Simulation summary

MgCd2SSe2 [P-3m1], lattice parameters set to MgPb2SSe2 values by DFT-r2SCAN => frequency of the lowest Γ-point optical mode (negative values denote imaginary frequencies) -102.5 cm⁻¹
CrRh3 [Pm-3m] by MACE-MPA-0 (machine-learned potential) => frequency of the lowest Γ-point optical mode (negative values denote imaginary frequencies) 159.8 cm⁻¹
Ge3Si [P-3m1], biaxially strained by +2% in the (11-20) plane by DFT (LDA) => frequency of the lowest Γ-point optical mode (negative values denote imaginary frequencies) 51.16 cm⁻¹
TiRuIrAl [P4mm], under 6 GPa by PET-OMat-S+D3(BJ) (machine-learned potential) => frequency of the lowest Γ-point optical mode (negative values denote imaginary frequencies) 153.7 cm⁻¹
LaYGa2O6 [P-3m1] by DFT-PBE => frequency of the lowest Γ-point optical mode (negative values denote imaginary frequencies) 88.26 cm⁻¹, average electronic part of the relative permittivity 4.362, long-wavelength refractive index n∞ averaged over polarisation directions 2.089, birefringence (ne − no) -0.013
wurtzite ZnO [P63mc] by PET-MAD-S 1.6 (machine-learned potential) => frequency of the lowest Γ-point optical mode (negative values denote imaginary frequencies) 91.45 cm⁻¹
Al4TeSeS2 [P3m1], biaxially strained by +1% in the (0001) plane by SevenNet-l3i5+D3(BJ) (machine-learned potential) => frequency of the lowest Γ-point optical mode (negative values denote imaginary frequencies) 21.46 cm⁻¹
NbPt2Ti3 [Pmc21] by PET-OMat-S (machine-learned potential) => frequency of the lowest Γ-point optical mode (negative values denote imaginary frequencies) 51.98 cm⁻¹
GaScN2 [R3m], lattice parameters set to GaAlN2 values by PET-OMat-S (machine-learned potential) => frequency of the lowest Γ-point optical mode (negative values denote imaginary frequencies) 89.97 cm⁻¹
Cd2SeTe [R3m], biaxially strained by -2% in the (0001) plane by PET-OMAD-S (machine-learned potential) => frequency of the lowest Γ-point optical mode (negative values denote imaginary frequencies) 26.63 cm⁻¹
Sc2TiS4Cl2 [I4/mmm] by PET-OMat-S (machine-learned potential) => frequency of the lowest Γ-point optical mode (negative values denote imaginary frequencies) -51.64 cm⁻¹
Li2PbHfSe4 [Pmm2] by PET-OMat-S (machine-learned potential) => frequency of the lowest Γ-point optical mode (negative values denote imaginary frequencies) -44.07 cm⁻¹